## CaMgPF (space group P4/nmm)
LDA results
theoretical band gap: 1.47 eV

## Ti<sub>3</sub>Ru<sub>2</sub>Al (space group #123)
LDA (VWN) results
DOS within ~0.2 eV of E<sub>F</sub>: 0.756 states/eV per atom